DFT results

| Crystal | Case | Method | Remark | ¹⁷O QCC (C_Q) [MHz] |
|---|---|---|---|---|
| a-InGaZnO₄ at a low density of 5.24 g/cm³ | O atom (bonded to 1 In, 1 Ga and 1 Zn; 3.38 Å from the defect) at interstitial H (charge -1; as H on metal; nearest metals In at 1.9 Å, In at 2.1 Å, Ga at 3.1 Å, Zn at 3.3 Å and Zn at 3.5 Å) | HSE06 on r2SCAN geometries | such values missed their lab check; a learned potential made the glass; usually not the lowest form at this charge | 5.59 |